Simulation summary

Within PBEsol, orthorhombic CoNiAsP (Pmm2, no. 25) (remark: doubtful: the cell and its end members may not have kept one structure) is found to have an E<sub>mix</sub> (ref. CoNiAs<sub>2</sub> and CoNiP<sub>2</sub>, both Pmma) of 15.93 meV atom⁻¹.